Simulation summary

| compound | method | result |
|---|---|---|
| Li–O in 400 nm of Ga20In16N36, doped to 1e17 cm⁻³ | drift-diffusion with HSE06 capture coefficients and PBE+U band edges corrected to HSE06 | open-circuit voltage 1.25 V |
| C in a 1000 nm thick Ga21In15N36 layer doped to 7 × 10¹⁶ cm⁻³ | drift-diffusion with HSE06 capture coefficients and PBE+U band edges corrected to HSE06 | open-circuit voltage 1.38 V; solar efficiency 8.21 % |